Calculated properties

[transition-state theory on HSE06-D3(BJ)//r2SCAN+rVV10] amorphous SiO2 surface with 1.4 free OH/nm², etch step (*O)2SiF2 + HCl(g) → (*O)SiClF2 + *OH (HCl breaking the Si-O back bond; once the site has reacted with 1 HF), cleavage of the 1.59 Å bond of the Si initially coordinated by F at 1.58 and 1.58 Å and O at 1.59 and 1.61 Å, cell area 1.45 nm² (remark: r2SCAN+rVV10 missed its lab check on barriers; one patch of a glass that a learned potential made; one site of one small amorphous model; the surface is metastable, as it has a lower form): log10 of the rate of crossing the barrier in s⁻¹ (from the gas at 1 Torr, per free site, 25 °C) = -17.0, log10 of the rate of crossing the barrier in s⁻¹ (from the gas at 1 Torr, per free site, 250 °C) = -9.1, log10 of the rate of crossing the barrier in s⁻¹ (from the gas at 1 Torr, per free site, 600 °C) = -4.7, log10 of the rate constant of crossing the barrier in s⁻¹ (from the adsorbed state, 25 °C) = -13.0, log10 of the rate constant of crossing the barrier in s⁻¹ (from the adsorbed state, 250 °C) = -2.6, log10 of the rate constant of crossing the barrier in s⁻¹ (from the adsorbed state, 600 °C) = 2.9
[transition-state theory on RPBE//r2SCAN+rVV10] H-Ge(100) surface (2×1, 1 H on each dimer atom), etch step (*Ge)2(*GeH)Ge• + CH3Cl(g) → (*Ge)2(*GeH)GeCl + CH3(g) (the dangling bond taking Cl from CH3Cl), in-plane cell area of 1.28 nm² (remark: r2SCAN+rVV10 missed its lab check on barriers; semilocal DFT tends to lower or remove radicals' barriers): log10 of the rate of crossing the barrier in s⁻¹ (from the gas at 1 Torr, per free site, 25 °C) = -5.4, log10 of the rate of crossing the barrier in s⁻¹ (from the gas at 1 Torr, per free site, 250 °C) = -1.5, log10 of the rate of crossing the barrier in s⁻¹ (from the gas at 1 Torr, per free site, 600 °C) = 0.9
[transition-state theory on HSE06-D3(BJ)//r2SCAN+rVV10 with a ωB97M-V cluster correction] Si(100)-(2×1), with one H on each dimer atom, reaction Si-H* + AlMe2Cl → Si-Me* + AlHMeCl (ligand's swap with surface hydrogen), 1.18 nm² cell (remark: not checked against measurements): log10 of the rate of crossing the barrier in s⁻¹ (from the gas at 1 Torr, per free site, 100 °C) = -8.9, log10 of the rate of crossing the barrier in s⁻¹ (from the gas at 1 Torr, per free site, 200 °C) = -7.1, log10 of the rate of crossing the barrier in s⁻¹ (from the gas at 1 Torr, per free site, 300 °C) = -5.9, log10 of the rate of crossing the barrier in s⁻¹ (from the gas at 1 Torr, per free site, 400 °C) = -5.0, log10 of the rate constant of crossing the barrier in s⁻¹ (from the adsorbed state, 100 °C) = -5.1, log10 of the rate constant of crossing the barrier in s⁻¹ (from the adsorbed state, 200 °C) = -1.7
[transition-state theory on HSE06-D3(BJ)//r2SCAN+rVV10] Si0.5Ge0.5(100)-(2×1):H surface (one H per dimer atom), reaction Si-H* + SiCl4 → Si-SiCl3* + HCl (ligand exchange on a hydrogen-ended surface), surface supercell of 1.22 nm² (remark: not checked against measurements; one random arrangement of the alloy): log10 of the rate of crossing the barrier in s⁻¹ (from the gas at 1 Torr, per free site, 100 °C) = -17.9, log10 of the rate of crossing the barrier in s⁻¹ (from the gas at 1 Torr, per free site, 200 °C) = -13.6, log10 of the rate of crossing the barrier in s⁻¹ (from the gas at 1 Torr, per free site, 300 °C) = -10.8, log10 of the rate of crossing the barrier in s⁻¹ (from the gas at 1 Torr, per free site, 400 °C) = -8.8, log10 of the rate constant of crossing the barrier in s⁻¹ (from the adsorbed state, 100 °C) = -12.4, log10 of the rate constant of crossing the barrier in s⁻¹ (from the adsorbed state, 200 °C) = -7.1
[transition-state theory on ωB97M-V//r2SCAN+rVV10] bare (010) surface of α-MoO3, etch step F2(g) → F (near the surface, with no covalent bond to it) + F (on 1 Mo) (F2 breaking its F-F bond), cell area 1.29 nm² (remark: not checked against measurements; the slab may be too thin): log10 of the rate of crossing the barrier in s⁻¹ (from the gas at 1 Torr, per free site, 25 °C) = -21.9, log10 of the rate of crossing the barrier in s⁻¹ (from the gas at 1 Torr, per free site, 250 °C) = -11.4, log10 of the rate of crossing the barrier in s⁻¹ (from the gas at 1 Torr, per free site, 600 °C) = -5.7
[transition-state theory on RPBE//r2SCAN+rVV10] AlN(10-10):OH,H (one OH per top Al, one H per top N), etch step *NH + HF(g) → F (on 1 Al) + *NH-H (HF splitting its H-F bond), cell area 0.93 nm² (remark: not checked against measurements; the surface is metastable, as it has a lower form): log10 of the rate of crossing the barrier in s⁻¹ (from the gas at 1 Torr, per free site, 250 °C) = -13.8, log10 of the rate of crossing the barrier in s⁻¹ (from the gas at 1 Torr, per free site, 600 °C) = -7.5, log10 of the rate constant of crossing the barrier in s⁻¹ (from the adsorbed state, 25 °C) = -21.8, log10 of the rate constant of crossing the barrier in s⁻¹ (from the adsorbed state, 250 °C) = -7.2, log10 of the rate constant of crossing the barrier in s⁻¹ (from the adsorbed state, 600 °C) = 0.5
[transition-state theory on RPBE//r2SCAN+rVV10] hydroxylated α-Al2O3(0001), with 15.3 bridging OH per nm², reaction O-SiH(NMe2)2* + H2O → O-SiH(NMe2)(OH)* + HNMe2 (co-reactant's ligand exchange; following O-H* + SiH(NMe2)3 → O-SiH(NMe2)2* + HNMe2; the grafted Si is bonded to one O of the surface), simulation cell of area 1.37 nm² (remark: r2SCAN+rVV10 missed its lab check on barriers; a higher saddle may lie on the way): log10 of the rate of crossing the barrier in s⁻¹ (from the gas at 1 Torr, per free site, 100 °C) = -20.4, log10 of the rate of crossing the barrier in s⁻¹ (from the gas at 1 Torr, per free site, 200 °C) = -15.7, log10 of the rate of crossing the barrier in s⁻¹ (from the gas at 1 Torr, per free site, 300 °C) = -12.6, log10 of the rate of crossing the barrier in s⁻¹ (from the gas at 1 Torr, per free site, 400 °C) = -10.4, log10 of the rate constant of crossing the barrier in s⁻¹ (from the adsorbed state, 100 °C) = -12.9, log10 of the rate constant of crossing the barrier in s⁻¹ (from the adsorbed state, 200 °C) = -7.6
[transition-state theory on HSE06-D3(BJ)//r2SCAN+rVV10] β-Si3N4(0001) with respective NH2 and NH surface densities of 6.0 and 6.0 nm⁻², reaction N-Si(SiCl3)Cl2* + NH2 → N-Si(SiCl3)Cl(NH2)* + Cl (ligand's substitution by a radical; following N-H* + Si2Cl6 → N-Si(SiCl3)Cl2* + HCl; the grafted Si is bonded to one NH of the surface; SiCl3 = trichlorosilyl), simulation cell of area 1.50 nm² (remark: not checked against measurements; a barrierless path may exist): log10 of the rate of crossing the barrier in s⁻¹ (from the gas at 1 Torr, per free site, 100 °C) = -2.6, log10 of the rate of crossing the barrier in s⁻¹ (from the gas at 1 Torr, per free site, 200 °C) = -1.6, log10 of the rate of crossing the barrier in s⁻¹ (from the gas at 1 Torr, per free site, 300 °C) = -1.0, log10 of the rate of crossing the barrier in s⁻¹ (from the gas at 1 Torr, per free site, 400 °C) = -0.5, log10 of the rate constant of crossing the barrier in s⁻¹ (from the start of the path, 100 °C) = 4.9, log10 of the rate constant of crossing the barrier in s⁻¹ (from the start of the path, 200 °C) = 6.3
[transition-state theory on r2SCAN+rVV10] clean GaAs(110), reaction Si2H6(g) → SiH3* + SiH3* (dissociative adsorption; SiH3 goes to the Ga atom and SiH3 to the As atom) at two bonded surface atoms (bare Ga and bare As), 1.35 nm² cell (remark: this method missed its lab check on barriers): log10 of the rate of crossing the barrier in s⁻¹ (from the gas at 1 Torr, per free site, 400 °C) = -4.6, log10 of the rate of crossing the barrier in s⁻¹ (from the gas at 1 Torr, per free site, 550 °C) = -3.4, log10 of the rate of crossing the barrier in s⁻¹ (from the gas at 1 Torr, per free site, 700 °C) = -2.6, log10 of the rate constant of crossing the barrier in s⁻¹ (from the adsorbed state, 400 °C) = 2.8, log10 of the rate constant of crossing the barrier in s⁻¹ (from the adsorbed state, 550 °C) = 4.5, log10 of the rate constant of crossing the barrier in s⁻¹ (from the adsorbed state, 700 °C) = 5.6
[transition-state theory on RPBE//r2SCAN+rVV10] amorphous Si2N2O surface with 1.7 NH2/nm², 3.4 OH/nm² and 3.4 NH/nm², etch step (*NH)(*O)Si(OH)2 + H2O(g) → (*NH)Si(OH)3 + *OH (H2O breaking the Si-O back bond, with a neighbouring group of the surface as the proton's relay; once the site has reacted with 1 H2O), reaction site: Si, initial bonds to O: 1.62, 1.63 and 1.66 Å, to N: 1.71 Å, bond broken: 1.66 Å, cell area: 1.18 nm² (remark: r2SCAN+rVV10 missed its lab check on barriers; its edge-sharing tetrahedra may be unusually reactive; one patch of a glass that a learned potential made; one site of one small amorphous model; the surface is metastable, as it has a lower form): log10 of the rate of crossing the barrier in s⁻¹ (from the gas at 1 Torr, per free site, 250 °C) = -15.9, log10 of the rate of crossing the barrier in s⁻¹ (from the gas at 1 Torr, per free site, 600 °C) = -8.8, log10 of the rate constant of crossing the barrier in s⁻¹ (from the adsorbed state, 25 °C) = -24.7, log10 of the rate constant of crossing the barrier in s⁻¹ (from the adsorbed state, 250 °C) = -9.0, log10 of the rate constant of crossing the barrier in s⁻¹ (from the adsorbed state, 600 °C) = -0.7